monoclinic Cd₂Zn₄S₃TeSe₂ in Cm, No. 8 / DFT (PBE) (remark: doubtful) / hole mass (harmonic mean over directions) 0.518 m_e
rhombohedral PbSiCS in R3m, No. 160, two-dimensional structure, 2 layers / PBEsol+D3 / hole mass (harmonic mean over directions) 0.424 m_e